crystal	system	theory	remark	s-orbital spin population in the atom's PAW sphere [electrons]	p spin population ρp inside the atom's PAW sphere [electrons]
amorphous phase of In-Ga-Zn-O with 3:1:1 cation stoichiometry	O atom (neighbours Ga at 1.94 Å (which has 5 O), Zn at 1.99 Å (4 O), Zn at 2.11 Å (5 O), In at 2.13 Å (4 O); 3.24 Å from the defect) at an O vacancy (charge +1; the missing O was bonded to 3 In; nearest metals In at 1.9 Å, In at 2.1 Å, In at 2.7 Å, Zn at 3.2 Å and In at 3.6 Å)	DFT (r2SCAN)	a learned potential made the glass; this form is never the stable one in HSE06	0.003	0.073